Simulation summary

With BLYP, we obtain for substitutional Na on the Ba site in BaGaBO3F2 in P63/m (1 in 6) a net spin magnetic moment per cell of 0.999 μB and a largest atomic spin magnetic moment of 0.094 μB.
With DFT-PBEsol, we obtain for substitutional Li on the Mg site in ordered Mg0.5Zn0.5Ag in Fm-3m (1 in 8) a DOS within ~0.4 eV of E_F of 0.275 states/eV per atom.